First-principles data

| compound | symmetry | system | theory | remark | result |
|---|---|---|---|---|---|
| RuSi | Pm-3m | vacancy-mediated Ca diffusion, on Ru's site, paired with a vacancy of Ru | r2SCAN meta-GGA | not checked against measurements; an upper bound; activation energies built on it missed their lab check | migration barrier (in all three dimensions) 3.40 eV; top of the highest hop in which the guest moves (above the lowest guest-vacancy pair) 1.66 eV |
| diffusion of the pair of substitutional Si and a vacancy on Al sites along the Σ11 (113)[1-10] symmetric tilt grain boundary in L12 Al3Sc | - | - | DFT (PBEsol) | not checked against measurements; a lower path may exist | migration barrier (along [1-10]) 0.99 eV; migration barrier (along [33-2]) 1.22 eV; migration barrier in the easiest direction minus the bulk's -0.07 eV; migration barrier in the easiest direction minus the bulk's, plus the segregation energy -0.19 eV |
| TaN | P-62m | interstitial Be diffusion | optB86b-vdW on r2SCAN geometries | not checked against measurements | migration barrier (along [001]) 0.94 eV; migration barrier (in all three dimensions) 2.04 eV |
| diffusion of the interstitial O along the (103)[010] symmetric tilt grain boundary in C11b MoSi2 | - | - | r2SCAN meta-GGA | not checked against measurements | migration barrier (along [010]) 0.65 eV; migration barrier (along [-301]) 1.94 eV; migration barrier in the easiest direction minus the bulk's -0.21 eV; migration barrier in the easiest direction minus the bulk's, plus the segregation energy -1.47 eV |